[WC] InGa2Sc3N6 [Amm2] (remark: doubtful: it includes the strain energy of another functional's geometry): ΔH_f = -1.20 eV/atom
[HSE06] bismuth indate [P2/m]: computed direct gap E_g,dir = 2.747 eV
[SG4] KCuBi2O2S2 [P-4m2]: computed bandgap energy = 0.76 eV
[r2SCAN] Ag2Cu2O3 [I41/amd], at 9 GPa: computed bandgap energy = 0.00 eV [measured: Ag2Cu2O3 (I41/amd): optical gap 2.2 eV (direct, RF sputtered film)]